First-principles data

tetragonal Na2ZnSnSe4 in I-42m by DFT-PBEsol => computed minimum vertical band gap 1.620 eV
monoclinic C38H22 in P21/c, at 1 GPa by HSE06+D3(BJ) => computed minimum vertical band gap 1.945 eV, hole conductivity effective mass (directional harmonic mean) 2.825 m0
cubic Cs2PbHgCl6 in Fm-3m by DFT (LDA) => computed minimum vertical band gap 2.039 eV
trigonal Zn4SnSiO8 in P3m1 by DFT-PBEsol => computed minimum vertical band gap 1.353 eV
PbZnO2 in P4mm by DFT-HSE06 => computed minimum vertical band gap 2.068 eV
Y2H2FBr3 in P3m1 by HSE06+D3 => computed minimum vertical band gap 4.830 eV
Lu2Pb2O7 in Fd-3m by DFT-PBEsol => computed minimum vertical band gap 0.931 eV
C4H3BrN2 in P21/c by PBEsol+D3(BJ) => computed minimum vertical band gap 3.100 eV